We ran r2SCAN molecular dynamics on one impact of a neutral 6.8 eV Xe atom on clean (111) surface of platinum (45° off-normal incidence, aimed along a line 1.63 Å from one top-layer Pt atom and 1.95 Å from another, substrate temperature 0 K) (remark: not checked against measurements; one trajectory, not a mean) and found that its number of target bonds broken and not re-formed is 0.00.

When one impact of a neutral 8 eV He atom on clean (100) surface of tungsten (incident along the normal, on a line that passes 0.35 Å from W 1.5 Å below the top and 1.87 Å from W 3.1 Å below the top, slab at 0 K) is calculated with r2SCAN molecular dynamics (remark: not checked against measurements; one trajectory, not a mean), the number of target bonds broken and not re-formed is 0.00.

We ran r2SCAN molecular dynamics on one impact of a neutral 25 eV Ar atom on Si(100)-(2×1), with one Br on each dimer atom (incident along the normal, on a line that passes 0.93 Å from Br 2.1 Å above the top and 0.70 Å from Si at the top, slab at 0 K) (remark: not checked against measurements; one trajectory, not a mean) and found that its number of the slab's bonds left broken (between the atoms that remain, after relaxing) is 3 and its number of new bonds in the slab (between the atoms that remain, after relaxing) is 3.

We ran r2SCAN molecular dynamics on one impact of a neutral 75 eV Ar atom on pristine monoclinic HfO2(-111) (incident along the normal, aimed at a point 0.1 Å from the highest Hf atom, on a line that passes 1.69 Å from O at the top and 0.10 Å from Hf 0.9 Å below the top, slab at 0 K) (remark: not checked against measurements; the pseudopotentials make the closest collision's repulsion too high; one trajectory, not a mean) and found that its number of target bonds broken and not re-formed is 0.00.

We ran r2SCAN molecular dynamics on one impact of a neutral 50 eV Ar atom on clean (111) surface of copper (incident along the normal, aimed at a point 0.1 Å from the middle of the widest gap between the top atoms, on a line that passes 1.36 Å from Cu at the top and 1.47 Å from Cu at the top, slab at 0 K) (remark: not checked against measurements; one trajectory, not a mean) and found that its number of target bonds broken and not re-formed is 0.00.